Calculated properties

| formula | space group | system | method | remark | net spin magnetic moment per cell [Bohr magnetons] | max. atomic spin moment m_s [Bohr magnetons] |
|---|---|---|---|---|---|---|
| TiZrS3Se | P3m1 | V substituting for Zr, 1 in 4 | rev-vdW-DF2 | - | 0.956 | 0.843 |
| MgZn2Te3 | P3m1 | neutral point defect Zn_Te (site 5 of 6), 36-atom cell | r²SCAN | doubtful: the moment doesn't fit the electron count, so bands are partly filled on this k-mesh | 1.556 | 0.171 |
| ordered Cs0.75Rb0.25F | Pm-3m | neutral point defect V_F (next to 6 Cs), 32-atom cell | r²SCAN | - | 1 | 0.022 |
| ordered InTe0.125S0.125Se0.75 | P3m1 | neutral point defect V_In (site 4 of 8), 48-atom cell | r2SCAN+D3(BJ) | doubtful | 0.375 | 0.042 |
| ordered In0.25Ga0.75Se | P3m1 | point defect Pb_Ga (site 3 of 3), 1 in 12 | PBE+D3 | doubtful: the moment doesn't fit the electron count, so bands are partly filled on this k-mesh | 0.556 | 0.111 |
| CsBe2BO3F2 | R32 | point defect P_O, 1 in 12 | r2SCAN+D3(BJ) | - | 1 | 0.207 |
| ordered Hf0.5Zr0.5S2 | C2/m | point defect Bi_Zr, 25% Bi | LDA | doubtful | 0.183 | 0.017 |
| YAlO3 (yttrium orthoaluminate) | R32 | point defect Hf_Y, 1 in 8 | PBEsol | - | 0.998 | 0.394 |
| AuCrO2 | R-3m | neutral Cr vacancy, 28-atom cell | PBE | - | 15 | 2.495 |
| MgCr2O4 | I41/amd | neutral O vacancy, 28-atom cell | LDA | - | 0.000 | 3.058 |
| 1:2 ordered perovskite barium magnesium niobate | - | neutral point defect V_O (next to 2 Nb), 30-atom cell | PBEsol | doubtful | 0.224 | 0.028 |
| GeS (germanium monosulfide) | - | point defect Sb_Ge in a sheet, 12.5% Sb | HSE03 | doubtful | 0.500 | 0.099 |
| ordered Cd0.6Zn0.4S0.8Te0.2 | Cm | point defect Mn_Zn (next to 1 S and 3 Te), 1 in 6 | LDA | doubtful: the moment doesn't fit the electron count, so bands are partly filled on this k-mesh | 4.875 | 3.802 |
| MgSiP2O8 | Amm2 | neutral point defect V_P (site 1 of 2), 24-atom cell | r²SCAN | - | 3 | 0.796 |
| Na3As-type sodium antimonide | - | point defect Sn_Sb, 1 in 6 | r²SCAN | - | 1 | 0.232 |
| ordered Ge0.5Si0.5O2 | Cc | point defect Al_Si, 25% Al | PBE | - | 1 | 0.159 |
| ordered Mg0.5Cd0.5Te | P3m1 | point defect Sb_Te (site 4 of 6), 1 in 18 | r²SCAN | doubtful: the moment doesn't fit the electron count, so bands are partly filled on this k-mesh | 0.546 | 0.116 |
| ordered YSc1.5Al0.5N3 | P3m1 | neutral point defect V_Y (site 2 of 2), 36-atom cell | RPBE | doubtful: the moment doesn't fit the electron count, so bands are partly filled on this k-mesh | 1.838 | 0.257 |
| ScBi2AlO6 | R3 | point defect Sn_Bi (site 1 of 2), 1 in 6 | PBEsol | doubtful | 0.125 | 0.022 |
| Ta3VO10 | Pm | point defect N_O (site 2 of 10), 5% N | PBE | - | 1 | 0.537 |
| TaNbO5 | Pm | point defect N_O (next to 2 Ta), 1 in 20 | PBEsol | - | 1 | 0.557 |
| ordered W0.5Mo0.5Se2 | P-6m2 | point defect Sb_W, under +2.4% of biaxial strain in the (0001) plane, 1 in 4 | PBE | doubtful | 0.000 | 0.000 |
| CuFeMn2O6 | R3 | neutral point defect Fe_Cu, 40-atom cell | PBEsol | doubtful: the moment doesn't fit the electron count, so bands are partly filled on this k-mesh | 9.487 | 3.311 |
| ordered W0.5Mo0.5Te2 | P-6m2 | neutral point defect Te_i, 24-atom cell | PBE+D3(BJ) | - | 0.056 | 0.011 |
| ordered InSb0.75As0.25 | P-43m | point defect Pb_In, 1 in 16 | r²SCAN | doubtful | 0.250 | 0.035 |
| InAl2P2As | P3m1 | point defect S_P (next to 4 Al), 1 in 8 | r²SCAN | doubtful | 0.007 | 0.000 |
| BN | F-43m | neutral N vacancy, 32-atom cell | r2SCAN+rVV10 | - | 1 | 0.070 |
| ordered Cd0.4Zn0.6S0.8Se0.2 | Cm | neutral point defect V_Cd (site 2 of 2), 30-atom cell | vdW-DF | doubtful: the moment doesn't fit the electron count, so bands are partly filled on this k-mesh | 1.181 | 0.273 |
| ordered Sc0.4In0.4Ga0.2N | Cm | neutral point defect N_i, 30-atom cell | PBE | - | 1 | 0.247 |
| KLaCl4 | R-3m | neutral point defect V_Cl (4-fold site), 24-atom cell | PBE | - | 1.003 | 0.247 |
| Sn3SiO8 | R-3 | N substituting for O (next to 3 Sn), 1 in 16 | revPBE+D3(BJ) | - | 1 | 0.857 |
| ordered WS0.5Se0.5Te | P3m1 | neutral point defect Te_W (next to 3 S and 3 Te), 24-atom cell | rev-vdW-DF2 | doubtful | 0.216 | 0.041 |